First-principles data

We ran r²SCAN on the SrGaSbO(10-10) surface (P63mc) (terminated by a half-occupied layer of Ga2O2 over SrSb, from the bulk band edges) and found that its conduction band minimum below the vacuum level is 2.4 eV. When the BaMg2FeH8(0001) surface (P-3m1) (terminated by H over Ba, from the bulk band edges) is calculated with r²SCAN, the conduction band minimum below the vacuum level is 2.1 eV. We ran HSE on the (201) surface of Ca2Ge7O16 (P-4b2) (ending in O over GeO, O, O and GeO, from the bulk band edges) and found that its conduction band minimum below the vacuum level is 3.3 eV. We ran HSE on the CaSnO2S(110) surface (P4mm) (terminated by a half-occupied layer of O over CaSnS, from the bulk band edges) and found that its conduction band minimum below the vacuum level is 5.9 eV. When the Rb2GeB4O9(100) surface (P21) (terminated by O over O, from the bulk band edges) is calculated with HSE, the conduction band minimum below the vacuum level is 0.8 eV. When the (110) surface of Cs2SiAs2 (Ibam) (ending in Cs over As, from the bulk band edges) is calculated with r2SCAN+rVV10 (remark: The ionisation energy lies outside the usual range, so it may be wrong), the conduction band minimum below the vacuum level is 0.2 eV. When the (010) surface of K2TiF5 (Pnma) (ending in half a plane of K2F over F, from the bulk band edges) is calculated with r2SCAN+U, the conduction band minimum below the vacuum level is 1.3 eV. When the (010) surface of ZnVO3 (P-1) (ending in O over VO, from the bulk band edges) is calculated with HSE, the conduction band minimum below the vacuum level is 4.0 eV. We ran r²SCAN on the LiRuF6(01-12) surface (R-3) (terminated by F over 2 F, from the bulk band edges) and found that its conduction band minimum below the vacuum level is 7.2 eV. We ran r2SCAN+U on the CaV3O7(110) surface (Pnma) (terminated by O over V, from the bulk band edges) and found that its conduction band minimum below the vacuum level is 3.5 eV. We ran r2SCAN+rVV10 on the Li2Nb4O11(010) surface (C2/m) (terminated by Li2Nb4O11 over Li2Nb4O11, from the bulk band edges) and found that its conduction band minimum below the vacuum level is 4.1 eV. We ran HSE on the Ag2HgGeTe4(112) surface (I-4) (terminated by 3 Te over Ag2HgGe, from the bulk band edges) and found that its conduction band minimum below the vacuum level is 5.0 eV. We ran r²SCAN on the LaPtO3(100) surface (Pbcm) (terminated by LaO2 over O, from the bulk band edges) and found that its conduction band minimum below the vacuum level is 4.6 eV. We ran HSE on the Mn3Nb6O11(10-10) surface (P-3m1) (terminated by a half-occupied layer of O over MnO, from the bulk band edges) and found that its conduction band minimum below the vacuum level is 3.1 eV. When the FeGaF6(10-14) surface (R-3) (terminated by 2 F over FeGaF2, from the bulk band edges) is calculated with r2SCAN+U, the conduction band minimum below the vacuum level is 7.5 eV. When the (101) surface of HfTi2Pt4Sb4 (I-42m) (ending in half a plane of Sb over Pt, from the bulk band edges) is calculated with r²SCAN, the conduction band minimum below the vacuum level is 3.8 eV. When the Ba3CaSi2(011) surface (Ibam) (terminated by Si over Ba, from the bulk band edges) is calculated with HSE, the conduction band minimum below the vacuum level is 2.5 eV. We ran HSE on the Y6ZrO12(10-11) surface (R-3) (terminated by O over O and Y, from the bulk band edges) and found that its conduction band minimum below the vacuum level is 5.0 eV. We ran HSE on the KAu(SO4)2(010) surface (C2/c) (terminated by 2 O over 2 O and 2 O, from the bulk band edges) and found that its conduction band minimum below the vacuum level is 5.7 eV. We ran r2SCAN+rVV10 on the BaSn2S4(100) surface (Pnma) (terminated by Ba over 2 S, from the bulk band edges) and found that its conduction band minimum below the vacuum level is 2.7 eV. We ran r²SCAN on the Ba3Lu2O6(103) surface (I4/mmm) (terminated by Ba over 2 O, from the bulk band edges) and found that its conduction band minimum below the vacuum level is 0.6 eV. We ran r²SCAN on the (100) surface of SbO(SO4) (P-1) (ending in O over S, O, 2 O and O, from the bulk band edges) and found that its conduction band minimum below the vacuum level is 6.0 eV. We ran r²SCAN on the Zr2N2Se(0001) surface (P63/mmc) (terminated by a half-occupied layer of Se over Zr, from the bulk band edges) and found that its conduction band minimum below the vacuum level is 5.6 eV. We ran HSE on the BiGa2S4(100) surface (P4/nnc) (terminated by 2 S over BiGa2, from the bulk band edges) and found that its conduction band minimum below the vacuum level is 3.7 eV. When the (101) surface of BaLa2MnS5 (I4/mcm) (ending in half a plane of S over S and La, from the bulk band edges) is calculated with HSE, the conduction band minimum below the vacuum level is 3.7 eV. We ran r²SCAN on the Ag3Ga2AlSe6(105) surface (I-4) (terminated by GaSe over Se, AlSe, Ag, Se, Ag, GaSe, Se and AlSe, from the bulk band edges) and found that its conduction band minimum below the vacuum level is 4.7 eV. We ran r²SCAN on the AgHgAsS3(010) surface (Cc) (terminated by S over Hg, from the bulk band edges) and found that its conduction band minimum below the vacuum level is 4.6 eV. When the Mg3HgSe4(010) surface (Pmn21) (terminated by MgHgSe2 over Mg2Se2, from the bulk band edges) is calculated with r2SCAN+rVV10, the conduction band minimum below the vacuum level is 4.3 eV. We ran HSE on the MgHgCd2S4(110) surface (I-42m) (terminated by MgHgS2 over Cd2S2, from the bulk band edges) and found that its conduction band minimum below the vacuum level is 4.5 eV. We ran HSE on the BaZrO3(010) surface (Imma) (terminated by ZrO2 over BaO, from the bulk band edges) and found that its conduction band minimum below the vacuum level is 1.6 eV. When the ZnH2Se2O8(001) surface (P21/c) (terminated by O over H, O (out of SeO), Se (out of SeO), O and O, from the bulk band edges) is calculated with r²SCAN, the conduction band minimum below the vacuum level is 4.8 eV. We ran r²SCAN on the Ba3Fe2PtO9(10-10) surface (P63mc) (terminated by a half-occupied layer of Ba2Fe2 over O, from the bulk band edges) and found that its conduction band minimum below the vacuum level is 2.9 eV.